At the PBEsol level, neutral O at an interstitial site in Nb₄B₂SnGe in No. 187 (32-atom cell, from the pure elements) shows a ΔEf of -1.34 eV.
According to LDA, GaAl₄P₂As₃ in No. 119 has a computed lowest direct bandgap of 1.422 eV.
According to r2SCAN, ScTiSi in No. 129 has a DOS near EF (about ±0.2 eV) of 0.773 states/eV per atom.
At the PBEsol+DMFT level, Fe₂NiGa in No. 139 shows a largest lasting magnetic moment of any d shell in the paramagnetic regime of 1.747 Bohr magnetons and a largest equal-time local magnetic moment of any d shell of 2.304 Bohr magnetons.
According to HSE06, Sb substituting for Si in Gd2Si2O7 in C2/m (1 in 6) (remark: doubtful: it includes the strain energy of another functional's geometry) has a substitutional energy of 7.04 eV.
At the PBEsol level, Ru₂CuAl₃ in No. 51 (remark: without LO-TO splitting) shows a highest-frequency Γ mode without LO–TO splitting of 369 cm-1.
At the PBEsol level, CrPtNi₆ in No. 69 shows an average volume per atom of 11.1 Å^3/atom.
At the HSE06 level, a Sn-on-Sb substitution (site 1 of 2) in calcium pyroantimonate (Ca₂Sb₂O₇) in No. 74 (1 in 8) shows a computed maximum bandgap in the neighbourhood of the Fermi energy of 3.158 eV, a computed energy gap between occupied and unoccupied states of 0.489 eV, a total spin moment per cell of 1 Bohr magnetons and a maximum spin magnetic moment on a single atom of 0.382 Bohr magnetons. Measurements on undoped Ca2Sb2O7 (weberite, Imma) find a band gap of 3.9 eV.
At the r2SCAN level, VMoNi12InGa in I4mm shows an average volume per atom of 11.5 Å^3/atom.
According to HSE06, neutral H at an interstitial site in In₃Ga₂Al₃N₈ in No. 35 (32-atom cell, from the pure elements) (remark: doubtful: it includes the strain energy of another functional's geometry) has a ΔEf of 1.93 eV.
According to HSE06, a Ga-on-Si substitution in ScZr₄TiSi₄ in No. 83 (1 in 16) has a substitutional energy of 0.80 eV.
According to TASK, the (11-20) surface of CdHg4Se2Te3 in R3m (4.5 Å film) has a computed Eg of 1.98 eV.
According to r2SCAN, RbK₃Ga₄H₄ in No. 6 (remark: doubtful) has a ⟨dNN⟩ of 2.059 Å.
According to LDA, a neutral P interstitial in In2Ga3P5 in C2 (30-atom cell) (remark: doubtful: the moment doesn't fit the electron count, so bands are partly filled on this k-mesh) has a computed maximum bandgap in the neighbourhood of the Fermi energy of 0.309 eV and a computed energy gap between occupied and unoccupied states of 0.000 eV. Experimentally, Ga0.6In0.4P (alloy, F-43m) has an optical gap of 1.85 eV (continuous film 3-3.5 nm thick on GaP(111), made by In ion implantation and annealing, optical absorption edge extrapolation).
At the HISS level, the (100) CdHg₂Zn₂Te₅ surface in No. 119 (4.5 Å film) shows an E_vac − E_VBM of 5.76 eV.
According to HSE03, the (101) surface of CaCu4Zn4 in I4/m (11.4 Å film) has a work function of 4.04 eV.
At the SevenNet-l3i5 (machine-learned potential) level, Ni₂AlSi₃ in No. 20 shows a Debye temperature from elastic wave velocities of 411.4 K.
At the PET-MAD-S 1.6 (machine-learned potential) level, a neutral Au-on-Ir antisite defect in Ir₂AuZn₃ in No. 65 (24-atom cell, from the pure elements) shows a ΔEf of 0.07 eV.
According to PBEsol, a neutral C vacancy in Ca₂Ni₂GaC in No. 71 (24-atom cell, from the pure elements) has a ΔEf of 0.84 eV.
At the r2SCAN level, Pd5AgSn3 in P63/mcm shows a DOS near EF (about ±0.4 eV) of 0.326 states/eV per atom.
According to r²SCAN+SOC, a Ba-on-La substitution in La₂Au₃GaAl₄ in No. 21 (1 in 6) has a DOS near EF (about ±0.4 eV) of 0.433 states/eV per atom.
At the r2SCAN level, In substituting for Pd (next to 7 Al, 1 Hf and 6 Pd) in HfPd3Al2 in P-3m1 (1 in 18) shows a DOS near EF (about ±0.4 eV) of 0.439 states/eV per atom.
According to HSE06, a neutral Br vacancy in InSb2O4Br in P4/mmm (32-atom cell) (remark: doubtful) has a total spin moment per cell of 0.250 Bohr magnetons and a maximum spin magnetic moment on a single atom of 0.014 Bohr magnetons.
According to r2SCAN, a film with its surfaces parallel to the (0001) planes of NbCo₃ (about 14 Å thick) (remark: doubtful) has a work function of 4.90 eV.
According to SevenNet-l3i5 (machine-learned potential), a Cr-on-Ge substitution in Heusler MnCo₂Ge (1 in 8) has a substitutional energy of 1.41 eV.
At the r2SCAN level, As substituting for Se (site 1 of 5) in Mg2Cd3Se5 in Cm (1 in 15) shows a total spin moment per cell of 1 Bohr magnetons and a maximum spin magnetic moment on a single atom of 0.354 Bohr magnetons.
At the sX-LDA level, a sheet of InSb3S6 in Cmc21 (2 layers) shows a computed lowest direct bandgap of 1.713 eV.
According to WC, the (100) Nb₄Pt surface in No. 69 (6.9 Å film) (remark: doubtful: it includes the strain energy of another functional's geometry) has a surface formation energy of 2.86 J/m².
According to r2SCAN, the (11-20) HfNiP surface in No. 194 (5.5 Å film) has a work function of 4.30 eV.
At the r2SCAN level, the (110) LiVSi₂O₆ clinopyroxene surface in No. 15 (12.5 Å film) shows a surface formation energy of 0.91 J/m².
According to r2SCAN, the (010) Y₂CrMoCSi₂ surface in No. 8 (5.6 Å film) (remark: doubtful) has a ⟨dNN⟩ of 2.240 Å, a slab thickness between the outermost nuclei of 4.032 Å and a shortest nearest-neighbor distance of 1.845 Å.
According to r2SCAN, RhAuCuZn in No. 216 has a unit cell dimension a of 6.047 Å, a ρ of 12.88 g cm⁻³, a ⟨dNN⟩ of 2.619 Å and a shortest nearest-neighbor distance of 2.619 Å.